Crystal, Symmetry, Functional, Result
Li7Sn, Im-3m, PBE, ΔH_f -0.16 eV/atom
AsH₂KO₄, "I4cm, #108", r2SCAN+rVV10, net magnetization 0.00 μB/atom